r²SCAN+D3(BJ) predicts that Ba2 Cu1 Ir1 (space group No. 160) (at 0.5 GPa) has a density of states within about 0.2 eV of the Fermi level of 0.442 states/eV per atom.
DFT (LDA) predicts that IrPt3Rh4 (space group R-3m) has a density of states within about 0.2 eV of the Fermi level of 1.462 states/eV per atom.
HSE12s+SOC predicts that ZnMg2 (space group I4/mcm) has a density of states within about 0.2 eV of the Fermi level of 0.372 states/eV per atom.
DFT-HSE06 gives Na3HgF6 (space group R3) (at 8 GPa) (remark: doubtful: the average over energy may be far from the value at the Fermi level itself, and can even change the other way) a density of states within about 0.2 eV of the Fermi level of 0.861 states/eV per atom.
WC gives Nb2V4N3 (space group C2) a density of states within about 0.2 eV of the Fermi level of 0.539 states/eV per atom.
DFT-r2SCAN gives Al3 Ni2 Pt1 (space group No. 123) a density of states within about 0.2 eV of the Fermi level of 0.368 states/eV per atom.
OFR2 predicts that Ge3 N2 (space group No. 166) has a density of states within about 0.2 eV of the Fermi level of 0.273 states/eV per atom.
DFT-PBEsol predicts that Ag1 Co2 Ni3 (space group No. 123) (+1.5% biaxial strain in the (001) plane) has a density of states within about 0.2 eV of the Fermi level of 1.096 states/eV per atom, a spin polarisation near the Fermi level of -72.63 %, a largest spin moment on one atom of 1.766 μB, an energy relative to the unstrained cell of 3.512 meV/atom and a mean in-plane stress, positive in tension of 3.049 GPa.
MS-PBEl predicts that ordered YSb0.2As0.8 (space group No. 71) has a density of states within about 0.2 eV of the Fermi level of 0.106 states/eV per atom.
vdW-DF3-opt1 gives B2 In1 Se1 Zr4 (space group No. 187) (on the lattice of Zr4InC2Se) a density of states within about 0.2 eV of the Fermi level of 0.519 states/eV per atom.
WC predicts that HfAuAl (space group P63/mmc) has a density of states within about 0.2 eV of the Fermi level of 0.809 states/eV per atom and an energy relative to the F-43m structure of -17.80 meV/atom.
BEEF-vdW gives V4WFe (space group Cmmm) a density of states within about 0.2 eV of the Fermi level of 0.585 states/eV per atom.
HSEsol gives cobalt diantimonide (CoSb2) (space group No. 140) a density of states within about 0.2 eV of the Fermi level of 0.664 states/eV per atom.
DFT-HSE06 gives Ba2 P1 (space group No. 225) a density of states within about 0.2 eV of the Fermi level of 0.473 states/eV per atom, a mean Fermi velocity of 4.860 10⁵ m/s, a shear modulus (Hill average) of 13.89 GPa, a Young's modulus (Hill average) of 36.21 GPa, an elastic constant C11 of 63.98 GPa and an elastic constant C12 of 14.03 GPa.
r²SCAN-L predicts that CaMg2Cu4 (space group I4/mmm) has a density of states within about 0.2 eV of the Fermi level of 0.345 states/eV per atom.
WC gives nickel trialuminide (NiAl3) (space group No. 47) a density of states within about 0.2 eV of the Fermi level of 0.421 states/eV per atom.
DFT-HSE06 gives Sc4GaPS2 (space group P2/m) a density of states within about 0.2 eV of the Fermi level of 0.192 states/eV per atom.
DFT-r2SCAN predicts that N3 Ta1 Zr2 (space group No. 71) has a density of states within about 0.2 eV of the Fermi level of 0.342 states/eV per atom, a Drude plasma energy (mean over directions) of 8.643 eV and a resistivity times mean free path, ρλ (mean over directions) of 6.461 10⁻¹⁶ Ω m².
PBEsol+SOC gives C1 N3 Ta4 (space group No. 25) a density of states within about 0.2 eV of the Fermi level of 0.400 states/eV per atom.
DFT (LDA) predicts that Al1 In2 N1 Sb2 (space group No. 156) has a density of states within about 0.2 eV of the Fermi level of 0.223 states/eV per atom.
DFT-HSE06 predicts that YHfAl (space group P4/nmm) has a density of states within about 0.2 eV of the Fermi level of 0.653 states/eV per atom.
rev-vdW-DF2 gives NiGaO3 (space group P63/mmc) a density of states within about 0.2 eV of the Fermi level of 0.257 states/eV per atom, a spin polarisation near the Fermi level of 98.35 % and a largest spin moment on one atom of 0.749 μB.
HISS gives Mo2Cu (space group I4/mmm) (on the lattice of Mo2Al) a density of states within about 0.2 eV of the Fermi level of 0.668 states/eV per atom and a mean Fermi velocity of 4.769 10⁵ m/s.
DFT-r2SCAN gives L10 NiFe (+1.5% biaxial strain in the (110) plane, other dimensions held) a density of states within about 0.2 eV of the Fermi level of 0.654 states/eV per atom, a mean Fermi velocity of 4.758 10⁵ m/s, a spin polarisation near the Fermi level of -54.68 % and a largest spin moment on one atom of 3.006 μB. In the lab, unstrained Fe0.5Ni0.5 (alloy, Fm-3m) shows an ordered moment of 2.54 μB (single crystal, for Fe, 300 K, disordered, neutron scattering).
rSCAN gives ZrNbSi (space group Ima2) (on the lattice of ZrWSi) a density of states within about 0.2 eV of the Fermi level of 0.541 states/eV per atom.
SOGGA predicts that CaHfN2 (space group R-3m) has a density of states within about 0.2 eV of the Fermi level of 0.507 states/eV per atom and a mean Fermi velocity of 3.178 10⁵ m/s.
HSEsol+SOC gives Hf2 Mo1 (space group No. 63) (on the lattice of Ta2Mo) a density of states within about 0.2 eV of the Fermi level of 0.742 states/eV per atom.
HSEsol gives Co1 Ni5 (space group No. 65) a density of states within about 0.2 eV of the Fermi level of 0.367 states/eV per atom, a spin polarisation near the Fermi level of -41.46 % and a largest spin moment on one atom of 2.165 μB.
DFT-HSE06 predicts that Ag1 Au6 Pd1 (space group No. 139) (remark: doubtful) has a density of states within about 0.2 eV of the Fermi level of 0.283 states/eV per atom.
HSE12s predicts that WZrS2Se2 (space group P3m1) (+0.8% biaxial strain in the (0001) plane) has a density of states within about 0.2 eV of the Fermi level of 0.215 states/eV per atom.
DFT-r2SCAN predicts that TaMo6 (space group R-3m) has a density of states within about 0.2 eV of the Fermi level of 0.476 states/eV per atom.
DFT (LDA) gives Y3Zr (space group Pm-3m) a density of states within about 0.2 eV of the Fermi level of 1.220 states/eV per atom and a mean Fermi velocity of 3.352 10⁵ m/s.